Simulation summary

formula, symmetry, system, functional, result
HfTi3Si4, Pmmm, +2% uniaxial strain along [010], DFT (PBE), DOS near EF (about ±0.2 eV) 0.569 states/eV per atom
tetragonal lead zirconate titanate 50/50, No. 99, -, rev-vdW-DF2, directional harmonic mean hole mass ⟨1/mh*⟩⁻¹ 0.549 m_e